Computed values

* NiMnTe3 [R-3]: DFT (r2SCAN) quadrupole coupling size (Mn) 6.07 MHz, highest NQR line (Mn) 1.82 MHz, field gradient Vzz (Te) -22.9 ×10²¹ V/m², field gradient's asymmetry (Te) 0.30
* C11H22INO2 [P21]: r²SCAN+rVV10 quadrupole coupling size (I) 123 MHz, highest NQR line (I) 35.5 MHz
* CaCu2SnS4 [I-42m]: DFT (r2SCAN) quadrupole coupling size (Cu) 10.2 MHz, highest NQR line (Cu) 5.10 MHz, field gradient Vzz (Sn) -1.83 ×10²¹ V/m², field gradient's asymmetry (Sn) 0.00, field gradient Vzz (S) 11.7 ×10²¹ V/m², field gradient's asymmetry (S) 0.71
* SrLa2Fe6Si6 [I4/mmm]: DFT (r2SCAN) quadrupole coupling size (La) 33.9 MHz, highest NQR line (La) 7.27 MHz
* KNa2CuF8 [P-1]: DFT (r2SCAN) quadrupole coupling size (Na) 2.44 MHz, highest NQR line (Na) 1.36 MHz, field gradient Vzz (Cu) -11.3 ×10²¹ V/m², field gradient's asymmetry (Cu) 0.78, quadrupole coupling size (Cu) 59.9 MHz, highest NQR line (Cu) 32.9 MHz
* Ti8PdSi2Bi4 [I-42m]: DFT (r2SCAN) quadrupole coupling size (Bi) 155 MHz, highest NQR line (Bi) 24.1 MHz
* LaRuPO [P4/nmm]: DFT (r2SCAN) quadrupole coupling size (O) 0.502 MHz, highest NQR line (O) 0.150 MHz
* Ba2CaAu3Bi4 [P-4m2]: r²SCAN+rVV10 quadrupole coupling size (Ca) 0.876 MHz, highest NQR line (Ca) 0.188 MHz
* Ca2Mn2Ni15 [R-3m]: DFT (r2SCAN) quadrupole coupling size (Mn) 34.9 MHz, highest NQR line (Mn) 10.5 MHz
* CaAg4In2 [R-3m]: DFT (r2SCAN) quadrupole coupling size (In) 116 MHz, highest NQR line (In) 19.4 MHz
* LiSrAs [Pnma]: DFT (r2SCAN) quadrupole coupling size (Sr) 21.1 MHz, highest NQR line (Sr) 3.51 MHz, field gradient Vzz (As) 3.92 ×10²¹ V/m², field gradient's asymmetry (As) 0.09, quadrupole coupling size (As) 29.5 MHz, highest NQR line (As) 14.8 MHz
* HfNbAu [P4/nmm]: DFT (r2SCAN) quadrupole coupling size (Nb) 52.0 MHz, highest NQR line (Nb) 8.67 MHz
* RbKGeSe3 [P-1]: r²SCAN+rVV10 quadrupole coupling size (K) 1.22 MHz, highest NQR line (K) 0.638 MHz, field gradient Vzz (Ge) -7.76 ×10²¹ V/m², field gradient's asymmetry (Ge) 0.86, quadrupole coupling size (Ge) 36.8 MHz, highest NQR line (Ge) 5.74 MHz
* RbCaCdF6 [Imma]: DFT (r2SCAN) quadrupole coupling size (Ca) 4.50 MHz, highest NQR line (Ca) 0.964 MHz, field gradient Vzz (Cd) -7.13 ×10²¹ V/m², field gradient's asymmetry (Cd) 0.50
* C15H17ClCuN2O2 [P-1]: r²SCAN+rVV10 quadrupole coupling size (Cl) 23.6 MHz, highest NQR line (Cl) 11.9 MHz
* RbK2LiI4 [Cmcm]: r²SCAN+rVV10 quadrupole coupling size (K) 0.823 MHz, highest NQR line (K) 0.416 MHz, field gradient Vzz (Li) -0.018 ×10²¹ V/m², field gradient's asymmetry (Li) 0.55, quadrupole coupling size (Li) 0.018 MHz, highest NQR line (Li) 0.009 MHz